Calculated properties

r²SCAN+rVV10 predicts that an O atom (bonded to C, and to Hf of the surface; accepting an H bond from O) of intact adsorbed acetylacetone (enol) on fluorinated m-HfO2(001) with 7.6 bridging F/nm² (adsorption density 0.95 nm⁻²) (remark: one of several forms of this termination; the surface is metastable, as it has a lower form) has an O–C bond length of 1.28 angstrom, a distance from adsorbate O to the bonded surface Hf atom of 2.20 angstrom, a H···A distance as acceptor A in O–H···A of 1.64 angstrom and a perpendicular height above the outermost heavy atom of the adsorbate-free substrate of 1.0 angstrom.

HSE06 on r²SCAN+rVV10 geometries gives polar orthorhombic (Pca21) HfO2 with Gd on 12.5% of the cation sites and compensating vacancies on 3.12% of the O sites ((001) film at +2% biaxial strain, one quasi-random Hf28Gd4O62 cell, uniform polarization reversal through the tetragonal structure) (remark: not checked against measurements; the tetragonal structure is distorted; the reversed state isn't stable) a barrier to the t-phase of 31.1 meV per formula unit.

PBEsol on HSE06 geometries gives substitutional tungsten on the hafnium site in HZO (HfZrO4) [Pc] (polar orthorhombic phase, Hf and Zr in alternate (001) planes, charge -2, spin 1, about C1 symmetry, nucleus: O with 2 Zr at 1.99 to 2.10 Å and 1 W at 2.07 Å, 2.07 Å from the atom with the most spin) (remark: this charge is never the stable one; the sign means little, as η is near 1) a nuclear quadrupole coupling constant of ¹⁷O of -1.95 MHz.

DD-r²SCAN gives a gallium–oxygen defect pair (Ga_Si–O_i) in 4H-silicon carbide (energetically preferred configuration in each charge state) (remark: the pair may not be bound; not checked against measurements) a relaxation volume in charge state -1 with the Fermi level at the valence band maximum of 14.5 Å3, a relaxation volume at charge -1, Fermi level at the bottom of the conduction band of 14.1 Å3, a slope of defect formation energy vs. (001) biaxial tensile strain, charge state -1, Fermi level at VBM of -460 meV/%, a dE_f/dε for uniaxial stress ∥ [100] (ε > 0 in tension, q = -1, E_F = E_VBM, min. over orientations) of -251 meV/% and an upper limit over orientations of the formation energy vs. tensile strain slope, uniaxial stress along [100], charge -1, Fermi energy at the valence band edge of -49 meV/%.